PbTi$_2$Ba$_3$O$_9$ in Amm2, orthorhombic, neutral missing barium atom (site 2 of 2), relative to the pure elements, supercell of 30 atoms by DFT-PBEsol -> defect formation energy 9.44 eV
ordered RhIn$_{0.125}$Ga$_{0.125}$Al$_{0.75}$ in I4/mmm, tetragonal by MS-PBEl (remark: doubtful: it includes the strain energy of another functional's geometry) -> E$_f$ -1.01 eV/atom
NaO in P6$_3$/mmc, hexagonal by hybrid DFT (HSE06) -> calculated electronic band gap 3.88 eV
cubic CaSiO$_3$ perovskite by DFT (LDA) -> VRH shear modulus G 174.6 GPa, modulus of elasticity (Hill average) 424.9 GPa, second-order elastic constant C$_{11}$ 412.3 GPa, second-order elastic constant C$_{12}$ 169.3 GPa, second-order elastic constant C$_{44}$ 222.6 GPa, Poisson's ratio ν$_H$ in the Hill approximation 0.217
ordered Rb$_{0.5}$K$_{0.5}$SbS$_2$ in C2, monoclinic by hybrid DFT (HSE06) -> calculated maximum gap around the Fermi energy 2.456 eV, calculated E$_{LUMO}$ − E$_{HOMO}$ 2.456 eV
ordered Cd$_{0.5}$Zn$_{0.5}$SiAs$_2$ in I$\bar{4}$, tetragonal by TASK -> calculated maximum gap around the Fermi energy 1.974 eV, calculated E$_{LUMO}$ − E$_{HOMO}$ 1.974 eV
Zn2PbGeAs4 in C2 by DFT-PBEsol -> average volume per atom 24.3 Å^3/atom
RhSr$_6$Sb$_2$, (10$\bar{1}$0) thin film, film thickness ~8 Å, plane indexed on the ordered lattice, Na replacing the outermost Sr atoms by DFT-PBEsol -> average nearest-neighbour interatomic distance 3.036 angstrom, geometric thickness (center to center of the outermost atoms) 6.925 angstrom, nearest-neighbour distance from a substitution site to the rest of the slab 2.922 angstrom
Pb$_2$MgI$_6$ in C2/m, monoclinic by rVV10 -> average volume per atom 40.5 Å^3/atom
Sr$_2$SiO$_4$ (010) in P2$_1$/m, monoclinic, slab thickness = 14.2 Å by DFT (r2SCAN) -> calculated minimum direct band gap 4.291 eV
Ga$_4$AgAu$_3$Y$_2$ in P$\bar{4}$m2, tetragonal by r²SCAN+SOC -> electronic DOS in a window of about ±0.4 eV centered on the Fermi energy 0.424 states/eV per atom
Sn$_5$Ge$_7$ in P$\bar{4}$m2, tetragonal, indium-on-germanium substitution (site 4 of 4), 1 of 14 replaced by hybrid DFT (HSE06) -> energy of substitution 0.46 eV